Computed values

According to PBEsol, SrCa4CdSe6 [C2/m] (-1.2% (010) biaxial strain) has a static k value of 16.0.
At the LDA (VWN) level, SiGe [P-6m2] (+1% biaxial strain in the (0001) plane) shows a calculated lowest direct band-gap energy E_dir of 0.283 eV.